Computed values

## interface between SrGe and 3C-SiC(100)
r²SCAN results
interfacial energy: 1.79 J m-2

## HfSiO4(110) [I41/amd] on LaBO3(011) [Pnma]
r2SCAN+rVV10 results
ideal work of separation: 0.32 J m-2
shortest nearest-neighbor distance across the interface: 2.75 Å
interface dipole Δ: -0.30 eV

## β-AlGa0.75In0.25O3/β-Al0.5In0.25Ga1.25O3 heterojunction (substrate: β-Ga2O3(−201))
a dielectric-dependent hybrid + SOC results
band offset CBM(β-Al0.5In0.25Ga1.25O3) − CBM(β-AlGa0.75In0.25O3): -0.351 eV
theoretical band gap of β-AlGa0.75In0.25O3: 5.746 eV
theoretical band gap of β-Al0.5In0.25Ga1.25O3: 5.183 eV

## ZnS(100) [F-43m]/AlP(100) [F-43m] stack, coincidence cell 2
r2SCAN+rVV10 results
remark: this method missed its lab check
band offset CBM(ZnS) − CBM(AlP): 0.76 eV

## ThO2(110)–Rh(001) interface
r2SCAN+rVV10 results
remark: this method failed a lab check: a work of adhesion's change between two substrates
ideal work of separation: 1.78 J m-2
min(W_sep, 2γ_metal): 1.78 J m-2
contact angle θ: 115 deg

## amorphous-SiO2/mostly crystalline HfO2 interface with an oxide layer of Y and Ta in a 75:25 ratio
r²SCAN results
remark: a learned potential made the glass
ΔVth: -0.205 V
change in thickness on adding the layer: 2.724 Å
(E − E_crystalline oxide) per cation: -0.103 eV

## a-Hf0.8Mg0.2O1.8 gate dielectric on ML MoSe2
r²SCAN results
remark: a learned potential made the glass; this method failed its lab check
dielectric film density: 8.253 g/cm³
electronic dielectric constant of the gate insulator: 3.931

## KHoS2(10-14) [R-3m] with a NbRu(111) [P4/mmm] overlayer
r2SCAN+rVV10 with HSE06 band edges results
remark: this method failed a lab check: a barrier's change between two metals on one substrate; 4f levels left out
φBn: 0.73 eV
φBp: 2.45 eV

## TaN(10-11) [P-62m] on BaO2(001) [I4/mmm]
r2SCAN+rVV10 results
remark: this method failed a lab check: work of separation
ideal work of separation: 4.24 J m-2

## HfRu(111) [Pm-3m] on LaB6(111) [Pm-3m]
r2SCAN+rVV10 results
ideal work of separation: 3.02 J m-2
shortest nearest-neighbor distance across the interface: 2.11 Å
work function difference (HfRu minus LaB6): 0.27 eV

## LiNbO3(11−20)–CuPd(110) interface
r2SCAN+rVV10 results
remark: this method failed a lab check: a work of adhesion's change between two substrates
ideal work of separation: 0.99 J m-2
min(W_sep, 2γ_metal): 0.99 J m-2
contact angle θ: 120 deg

## largely disordered IrZr/a-HfO2, with 2 interfacial O atoms per nm²
r²SCAN results
remark: a learned potential made the glass; this method failed its lab check
effective metal work function: 3.985 eV

## Mo0.75W0.25S2 on WTeS
r2SCAN+rVV10 results
interlayer binding energy: 17.91 meV Å⁻²
van der Waals gap: 3.392 Å
interface dipole Δ: -0.021 eV

## Ti(10-10) [P63/mmc] on GdTaO4(010) [P2/c]
r2SCAN+rVV10 results
shortest nearest-neighbor distance across the interface: 2.01 Å
interface dipole Δ: -0.27 eV

## SrTiO3(100) [Pm-3m]/ZnAs2(100) [P21/c] stack
r2SCAN+rVV10 with HSE06 band edges results
band offset VBM(SrTiO3) − VBM(ZnAs2): -2.98 eV
band offset CBM(SrTiO3) − CBM(ZnAs2): -0.52 eV

## V3Sb(100) [Pm-3n] on TiSb2(110) [I4/mcm]
r2SCAN+rVV10 results
ideal work of separation: 2.72 J m-2
shortest nearest-neighbor distance across the interface: 2.52 Å
work function difference (V3Sb minus TiSb2): -1.31 eV

## Nb5Se4(110) [I4/m] on TiAl(001) [P4/mmm]
r2SCAN+rVV10 results
ideal work of separation: 2.83 J m-2
shortest nearest-neighbor distance across the interface: 2.51 Å
work function difference (Nb5Se4 minus TiAl): -0.96 eV

## TiRu(100) [Pm-3m] on RbN3(001) [I4/mcm]
r2SCAN+rVV10 results
shortest nearest-neighbor distance across the interface: 1.97 Å
interface dipole Δ: 0.06 eV

## InTaO4(010)–Hf(0001) interface
r2SCAN+rVV10 with HSE06 band edges results
φBn: 1.18 eV

## amorphous-SiO2/mostly crystalline HfO2 interface with an oxide layer of La and Zr in a 75:25 ratio
r2SCAN with HSE06's opening results
remark: a learned potential made the glass
theoretical slab Eg: 4.974 eV

## Co(0001) on AlF3(11−20) (rhombohedral trifluoride structure)
r2SCAN+rVV10 results
interlayer distance at the interface: 2.56 Å

## Zn3Mo/a-SiO2
r2SCAN with HSE06 band edges results
remark: a learned potential made the glass; doubtful
φBp: 5.306 eV

## NbRh3(110) [Pm-3m] on TiTc(110) [Pm-3m]
r2SCAN+rVV10 results
ideal work of separation: 4.74 J m-2
shortest nearest-neighbor distance across the interface: 2.38 Å
work function difference (NbRh3 minus TiTc): -0.29 eV

## Pb(111) on TiO2-ended SrTiO3(001) (cubic perovskite structure)
r2SCAN+rVV10 results
remark: this method failed a lab check: a work of adhesion's change between two substrates
ideal work of separation: 0.58 J m-2
min(W_sep, 2γ_metal): 0.58 J m-2
contact angle θ: 76 deg

## crystalline Tc/a-Al2O3, with 7 interfacial O atoms per nm²
r²SCAN results
remark: a learned potential made the glass
separated-electrode WF: 5.740 eV
unrelaxed interfacial separation energy per unit area: 1.631 J m-2

## ZrPtGe(001) [Pnma] on KAgO(110) [I4/mmm]
r2SCAN+rVV10 results
remark: this method failed a lab check: work of separation
ideal work of separation: 1.13 J m-2

## HfNI/HfNCl bilayer
r2SCAN+rVV10 results
interlayer binding energy: 14.24 meV Å⁻²
van der Waals gap: 3.594 Å
interface dipole Δ: 0.039 eV

## InSbS3(001) [Pnma]/CdZnTe2(100) [P-4m2] [zincblende (110)] stack
r2SCAN+rVV10 with HSE06 band edges results
band offset VBM(InSbS3) − VBM(CdZnTe2): -1.27 eV
band offset CBM(InSbS3) − CBM(CdZnTe2): -0.64 eV

## C impurity on the As site at the Pd(001)/GaAs(001) interface, 0.78 x 10^14 cm^-2
r²SCAN results
remark: an idealized interface; this method failed its lab check on Si and Ge
change in electron barrier height upon doping: 0.04 eV

## Ag0.5K0.5TaO3/Na0.5K0.5NbO3 heterojunction (substrate: SrTiO3(001))
a dielectric-dependent hybrid + SOC results
band offset VBM(K0.5Ag0.5TaO3) − VBM(K0.5Na0.5NbO3): 0.271 eV
theoretical band gap of Ag0.5K0.5TaO3: 3.496 eV
theoretical band gap of Na0.5K0.5NbO3: 3.110 eV

## β-In0.25Al0.75GaO3/β-Ga2O3 heterojunction (substrate: β-Ga2O3(010))
a dielectric-dependent hybrid + SOC results
remark: this method failed a lab check: barrier for holes
band offset VBM(β-In0.25Al0.75GaO3) − VBM(β-Ga2O3): 0.018 eV

## interface between WSi2 and Si(110), with segregated Sc
r²SCAN results
interfacial energy: 1.06 J m-2